Simulation summary

## N₆Nb₃Ta₂V (P3m1, No. 156), P3m1 atomic arrangement with 0% mixed pairs
PET-OMat-S (machine-learned potential) results
ΔE relative to the P3m1 ordered structure (10% unlike pairs): 2.693 meV per atom

## In₃N₄Zr (Pm3̄m, No. 221)
r²SCAN results
atomic volume: 12.8 Å^3/atom

## YGa2BN4 (P3m1)
r²SCAN results
atomic volume: 11.6 Å^3/atom

## GaInSSe (P6̄m2, No. 187)
LDA results
lowest q = 0 optical phonon frequency ν_opt (minus sign if imaginary): 16.31 1/cm